When CSi2 (space group C2/m, No. 12) ((100)-plane biaxial strain: -2.4%) is calculated with GGA-PBE, the maximum first-shell Si–neighbour separation r_max is 1.933 Å and the lattice strain perpendicular to the (100) planes is 1.714 %. We ran GGA-PBE on NiCo3Si8 (space group Cmmm, No. 65) ((010)-plane biaxial strain: +1%) and found that its maximum first-shell Si–neighbour separation r_max is 2.360 Å and its lattice strain perpendicular to the (010) planes is -1.183 %.